crystal; symmetry; theory; result
Cd4ZnSe5; I-4m2, #119; the study of doping limits (r²SCAN+rVV10, against HSE06's band edges); "p-type doping limit above the valence-band top -0.24 eV; n-type doping limit below the conduction-band bottom -0.70 eV; lower doping limit -0.70 eV"
Ga2SiTe; P-4m2, #115; the study of doping limits (r²SCAN, against HSE06's band edges); "p-type doping limit above the valence-band top 0.19 eV; n-type doping limit below the conduction-band bottom -0.18 eV; higher doping limit 0.19 eV"
In5P3Te3; Pc, #7; the study of doping limits (r²SCAN+rVV10, against HSE06's band edges); "p-type doping limit above the valence-band top -0.08 eV; n-type doping limit below the conduction-band bottom -0.296 eV"
RbCuSe4; P212121; the study of doping limits (r²SCAN+rVV10, against HSE06's band edges); p-type doping limit above the valence-band top -0.25 eV